(100)-oriented TiN with 16.8 × 10¹⁴ hydrogen atoms/cm² added to its bare surface, recoil ejection of NH3 from the surface, center-of-mass impulse on NH3 along the outward normal, with its N atom 0.49 Å below the highest atom and 1 N-Ti bond to the substrate, cell area 0.71 nm², T = 0 K by PBEsol on r²SCAN geometries (remark: not checked against measurements) -> energy required to fully detach neutral NH3 without re-optimisation of either fragment 1.57 eV
diamond-cubic germanium (Fd-3m), complex formed by a monovacancy and a fluorine interstitial defect, at the measured lattice, charge -3, atom: F with 1 Ge at 1.79 Å, part of the defect by DFT (r2SCAN) -> ground-state q_Bader(F) -0.76 e
fourth transition state in the aqueous cleavage of the Si-N bond of Si(NH2)2(OH)-NHSiH3 (a cluster model of silicon nitride) by HF with acetic acid, 3 further explicit waters, etchant at 1 mol/L, its parts already together, associative path; at this point: H transfer by B3LYP-D4/C-PCM -> distance between the central Si and the leaving N 1.781 Å, unsigned wavenumber of the imaginary mode 688 cm⁻¹
slab model of the tetragonal ZrO2 (101) surface (P42/nmc, free-standing, 6 cation layers), indexed on a 3.6 × 3.6 × 5.2 Å cell, with 2 H2O taken up on each face, doped with 1 Ge for Zr per 45 Å² cell, dopants in the middle layers by LDA on r²SCAN+rVV10 geometries (remark: not checked against measurements; sensitive to the arrangement of H) -> absolute difference in vacuum-level step between the doped and undoped films 0.01 eV
OH-terminated bixbyite In2O3(111) with a bridging OH density of 3.4 nm⁻², O atom (in C2H3O2; bonded to C, and to In of the surface; one of 2 alike) of the adsorbed product of the step OH* + AcOH → OAc* + H2O, adsorbate coverage of 0.56 per nm² by PBEsol ΔSCF on r²SCAN+rVV10 geometries (remark: not checked against measurements; the product may have lower forms) -> O 1s binding energy shift relative to O bonded to C in gas-phase AcOH -2.08 eV
non-crystalline InGaZnO4 with OH, rearranged, then with added HCl at an areal density of 3.4 nm⁻², recoil ejection of Cl from the surface, 5.656 eV primary knock-on atom Cl in the topmost position, 1 Cl–Zn bond to the slab, directed along the normal toward vacuum, 1.16 nm² cell, 0 K, one simulation by r²SCAN molecular dynamics (remark: the fragment may still share charge with the slab where its flight was stopped; a learned potential made the glass) -> magnetic moment from the spin density inside the Cl's atomic spheres at a simulation time of 10.3 fs 0.00 μB, magnetic moment from the spin density inside the Cl's atomic spheres at a simulation time of 19.3 fs 0.00 μB, magnetic moment from the spin density inside the Cl's atomic spheres at a simulation time of 29.8 fs 0.00 μB, magnetic moment from the spin density inside the Cl's atomic spheres at a simulation time of 41.8 fs 0.00 μB, magnetic moment from the spin density inside the Cl's atomic spheres at a simulation time of 56.8 fs 0.00 μB, magnetic moment from the spin density inside the Cl's atomic spheres at a simulation time of 71.8 fs 0.00 μB
silanol-terminated SiO2(101) in the α-cristobalite structure, αOH = 4.9 OH/nm² (single silanols only), reaction O-Fe(iPr-amd)* + NH3 → O-Fe(NH2)* + HiPr-amd (co-reactant's ligand exchange; following O-H* + Fe(iPr-amd)2 → O-Fe(iPr-amd)* + HiPr-amd; the grafted Fe is bonded to one O and one OH of the surface; iPr-amd = N,N'-diisopropylacetamidinato), surface cell area 1.63 nm² by transition-state theory on ωB97M-V//r²SCAN+rVV10 (remark: r2SCAN+rVV10 missed its lab check on barriers; the products lie above the transition state) -> log10 k_ads→TS (k in s⁻¹) at 400 °C 5.9
fluorinated monoclinic ZrO2(-111), with 18.0 F per nm², reaction Zr(NH2)4* → Zr vacancy + Zr(NH2)4(g) at a top Zr atom (originally bonded to 6 F; already out on the surface, 6.4 Å from its lattice site), in a rebuilt form of the surface, 1.33 nm² cell by RPBE//r²SCAN+rVV10 (remark: not checked against measurements; a state may be metastable; includes a rearrangement of the surface; the surface has many rebuilt forms, and lower ones may exist; the surface is metastable, as it has a lower form) -> energy change on desorption of the etch product 1.37 eV
F-doped amorphous Ga-Zn-O (one F_O, Ga:Zn = 1:1), O site, pre-defect bonds 1.92/1.96 Å to Ga and 2.00/2.21 Å to Zn, EF = EC, vs. ½F2 and ½O2 by DFT (r2SCAN) (remark: a learned potential made the glass; not checked against measurements; one site in one model) -> energy of formation for charge state -1 0.58 eV
fluorinated α-Al2O3(1-102), with 8.2 terminal F and 8.2 bridging F per nm², surface Al atom (bonded to 3 F, and to Cl of the adsorbate; 0.4 Å above the adsorbate-free surface's top heavy atom) beside reacted HfCl4 (split into Cl3Hf (on F) and Cl (on Al)), coverage 0.82 per nm² by HSE06 ΔSCF on r²SCAN+rVV10 geometries (remark: its lab check passed, but had no case like this; the surface is metastable, as it has a lower form; other products may be lower) -> Al 2p3/2 chemical shift referenced to the substrate's own Al 2p3/2 line 0.51 eV
silicon (Fd-3m), palladium impurity on a silicon site at a pure-edge Lomer dislocation, Burgers vector 1/2⟨110⟩, line along ⟨110⟩, glide plane (001), core structure: 5/7 ring, one defect per 15.4 Å of line by DFT (r2SCAN) (remark: not checked against measurements; the crystal between the cell's cores is strongly sheared) -> charge transition level ε(+1/0) in the bulk, relative to the VBM 0.24 eV, charge transition level ε(0/-1) in the bulk, relative to the VBM 0.66 eV
bare (111)-oriented gold surface, ordered monolayer of the alcohol C4H10O (R-OH → RO* + ½ H2, R = butyl), Γ = 4.58 molecules nm⁻², 1/cell by rev-vdW-DF2 (remark: this kind of calculation missed its lab check; without the herringbone reconstruction) -> SAM thickness (uncoated surface's top atom to molecules' top atom, H atoms excluded) 5.6 Å
a-InGaO (In:Ga = 1:5), O atom (bonded to 1 In and 2 Ga; 2.68 Å from the defect) at an O vacancy holding one H (charge -1; as H on metal; the missing O was bonded to 1 In and 2 Ga; nearest metals Ga at 1.8 Å, In at 2.1 Å, Ga at 2.1 Å, Ga at 3.4 Å and Ga at 3.6 Å) by DFT (r2SCAN) (remark: such values missed their lab check; a learned potential made the glass; metals trap two of the electrons, and in HSE06 such forms are almost never as stable as charge +1) -> nuclear quadrupole coupling constant C_Q of ¹⁷O 4.93 MHz, ηQ 0.77
Sb atom dissolved interstitially in amorphous Ti38B25N37, relaxation started from the biggest holes in the network, averaged over sites by RPBE on r²SCAN geometries (remark: not checked against measurements; a learned potential made the glass) -> insertion energy relative to bulk Sb 2.26 eV
m-hafnium oxide, complex formed by a calcium-on-hafnium substitution and a niobium-on-hafnium substitution, charge 0, spin 1/2, about C1 symmetry, nucleus: Ca with 7 O at 2.21 to 2.40 Å, part of the defect, 2.27 Å from the atom with the most spin by DD-PBE0 on HSE06 geometries (remark: this charge is never the stable one) -> ⁴³Ca nuclear quadrupole coupling constant -1.74 MHz, spin-up minus spin-down electron count in the atom's Voronoi cell 0.000 electrons
a Ge dangling bond (backed by three Ge) near the interface of GeO2 on Ge(110), 0.8 Å into the Ge from interface 2, total charge 0, reaction: Ge• + H2 → Ge-H + H by RPBE (remark: one path at one site in one model; not checked against measurements) -> ΔE_rxn (separated reactants → separated products) 1.86 eV
gas-phase abstraction Ti(N(CH3)2)3Cp + OH → Ti(CH3NCH2)(N(CH3)2)2Cp + H2O by ωB97X-D3(BJ) -> r(C–H) of the reacting bond in the first reactant 1.11 Å, Mayer bond index for the C-H bond that reacts in the first reactant 0.95, Hirshfeld charge of Ti in the first reactant 0.44 e, first-reactant Hirshfeld net charge on the reacting C -0.07 e
H-terminated 4H-SiC(000-1) (one H per top C) with 3.1 H per nm² replaced by Br, surface unit cell of 0.98 nm² by r²SCAN+rVV10 (remark: on the hexagonally stacked one of this polytype's two terraces; this method missed its lab check on level shifts) -> ΔE_vac vs. the unmodified surface (referenced to the potential deep in the slab) 1.18 eV
W2N (I41/amd), free-standing 1.13 nm thick (101) film, 18 atomic layers, both faces W-terminated and cut 0.94 Å above the next N/W layer, 300 K, current along [010] by RPBE on rescaled r²SCAN geometries (remark: not checked against measurements; functionals differ widely on its moments) -> Sharvin conductance per unit width 6.66 G₀/nm, ballistic conductance per unit cross-sectional area 0.453 ×10¹⁵ S/m², specific ballistic conductance (G/A) divided by its bulk value 0.513, fraction of bulk conductivity at the same constant scattering time 0.290, percentage of ballistic conductance carried by majority-spin electrons 51 %
a-In–Ga–Zn–O with cation ratio In:Ga:Zn = 5:1:3, O atom (bonded to 2 In and 2 Zn; 2.68 Å from the defect) at an O vacancy holding one H (charge -1; as H on metal; the missing O was bonded to 1 In, 1 Ga and 1 Zn; nearest metals Zn at 1.5 Å, In at 2.1 Å, Ga at 2.5 Å, Zn at 3.3 Å and Zn at 3.4 Å) by DFT (r2SCAN) (remark: such values missed their lab check; a learned potential made the glass; it may ionize in a larger cell; metals trap two of the electrons, and in HSE06 such forms are almost never as stable as charge +1) -> nuclear quadrupole coupling constant C_Q of ¹⁷O 2.64 MHz, ηQ 0.54
layered hexagonal Al0.75Sc0.25N kept flat, O substituting on 6.25% of the anion sites, with vacancies on 2.08% of the cation sites compensating, Al35Sc12N45O3 SQS supercell, one configuration, coherent with wurtzite (0001) at +1% biaxial strain by r²SCAN+rVV10 -> Bader charge of Al (average) 2.52 e, Bader charge of Sc (average) 1.87 e, Bader charge of N (average) -2.35 e, Bader charge of O (average) -1.61 e
a-GaZnO (Ga:Zn = 1:2), O atom (bonded to 1 Ga and 2 Zn; 3.84 Å from the defect) at interstitial H (charge -1; as H on metal; nearest metals Ga at 1.6 Å, Zn at 2.9 Å, Zn at 3.1 Å, Ga at 3.2 Å and Zn at 3.4 Å) by DFT (r2SCAN) (remark: such values missed their lab check; a learned potential made the glass; usually not the lowest form at this charge) -> nuclear quadrupole coupling constant C_Q of ¹⁷O 4.28 MHz, ηQ 0.65
amorphous In-Ga-Zn oxide (In:Ga:Zn = 3:2:1), In atom (with a share of the trapped electrons; neighbours O at 2.15, 2.21 and 2.22 Å; nearest metal Ga at 2.69 Å; 3.52 Å from the defect) at interstitial H (charge -1; as a hydroxyl; nearest metals Ga at 2.6 Å, Ga at 2.6 Å, In at 2.6 Å, Ga at 2.6 Å and In at 2.7 Å) by HSE06 ΔSCF on r²SCAN geometries (remark: not checked against measurements; a learned potential made the glass; it may ionize in a larger cell; metals trap two of the electrons, and in HSE06 such forms are almost never as stable as charge +1; without the cell's charged background, about 0.2 eV higher per unit of positive charge) -> In 3d core-level binding energy shift relative to the In average in the defect-free film -0.41 eV
β-Ga2O3 (C2/m), Bi on Ga's site, charge +1, spin 1/2, on the Ga site with 6 O at a mean 2.00 Å, about Cs symmetry, nucleus: Ga with 6 O at 1.93 to 2.09 Å, 5.52 Å from the atom with the most spin, mean of 2 alike by r²SCAN on HSE06 geometries (remark: the isotropic part lacks core polarization; in a test radical the isotropic part was over 25% off the all-electron value) -> gallium-69 contact hyperfine constant 19.5 MHz, ⁶⁹Ga anisotropic hyperfine parameter b (A∥ = a + 2b) 0.16 MHz
a-In–Ga–Zn–O with cation ratio In:Ga:Zn = 1:3:6, Zn atom (bonded to 4 O; 3.65 Å from the defect) at interstitial H (charge -1; as H on metal; nearest metals Zn at 1.7 Å, Zn at 1.8 Å, Zn at 1.9 Å, Zn at 2.4 Å and Ga at 3.1 Å) by LAK on r²SCAN geometries (remark: such values missed their lab check; a learned potential made the glass; usually not the lowest form at this charge; includes a lasting rearrangement of the glass) -> ⁶⁷Zn NMR quadrupolar coupling parameter C_Q 35.1 MHz
adsorbed OOH on Me-amd-precovered (2.5 nm⁻²) Ir(111), 1.61 nm² cell, Me-amd: N,N'-dimethylacetamidinate by optB88-vdW//rev-vdW-DF2 (remark: the same calculation in rev-vdW-DF2 missed its lab check on clean surfaces; an adsorbed state may be short-lived) -> formation energy relative to H2O(g) and H2(g) 2.80 eV
hafnium disulfide (P-3m1), 1T, (0001)[-1100] shear, other stresses relaxed by rev-vdW-DF2 (remark: not checked against measurements; the indices depend on the axes' setting, which may be turned 180° about c from the usual one) -> γ_eng at τ_peak 12.1 %
Si-doped (21-31) twin boundary in hcp Ru, occupying Ru lattice sites, 1.07 solutes per nm² by LAK + Landauer transport (remark: the same calculation in r2SCAN missed its lab check on pure metals' clean boundaries; may not be converged) -> ΔRA relative to the clean boundary 0.075 fΩ m², Sharvin-corrected specific resistance 0.853 fΩ m², average reflection probability R 56.5 %, Landauer conductance divided by cross-sectional area 0.6618 ×10¹⁵ S/m²
Al4Sb3As (P-43m), Cl on Sb's site, an ordered alloy, in the growth that favours it most, with chemical potentials relative to the elements of -2.47 eV for Cl and -0.48 eV for Sb by r²SCAN+rVV10 with HSE06 band edges (remark: the defect may not keep this charge in a larger cell; not checked against measurements) -> energy of formation for net charge -1 with the electron chemical potential at the VBM 4.24 eV
Co(CO)2(NO)(ads) → Co(CO)2(ads) + NO(ads) on Co(0001) by rev-vdW-DF2 (remark: this method puts whole depositions too far uphill; a ligand is bound by another atom than usual) -> reaction energy relative to isolated adsorbed species, without coadsorbate interactions -0.17 eV
bare (110)-oriented copper surface, ordered monolayer of the thiol C10H5F17S (R-SH → RS* + ½ H2, R = 1H,1H,2H,2H-perfluorodecyl), Γ = 2.79 molecules nm⁻², 1/cell by rev-vdW-DF2 (remark: this kind of calculation missed its lab check; without the metal adatoms that real thiolates bind; such tilts were far too large) -> angle between the chain axis and the surface normal 48 °
hydroxylated anatase TiO2(001) surface (4.7 terminal OH/nm²), Cl atom (bonded to 2 F, and to O of the surface) of intact adsorbed ClF3, adsorbate coverage of 0.78 per nm² by r²SCAN ΔSCF on r²SCAN+rVV10 geometries (remark: not checked against measurements; the real surface's full reconstruction is left out; partly dissociated, with a bond stretched by over 18%; less sure, as electrons probably drifted into a level that the hole pulls down; functionals disagree widely) -> Cl 2p3/2 chemical shift referenced to the chlorine atom bonded to 3 F in the free ClF3 molecule -3.96 eV, screening contribution to the Cl 2p3/2 binding energy shift with respect to Cl bound to 3 F atoms in gaseous ClF3 -3.52 eV